Computed values

HSEsol predicts that TiGa7 (#225) (+0.5% (001) biaxial strain) has a density of states within about 0.2 eV of the Fermi energy of 0.460 states/eV per atom, an E(ε) − E(0) of 0.328 meV atom⁻¹ and an average in-plane normal stress (+ tensile, − compressive) of 0.605 GPa.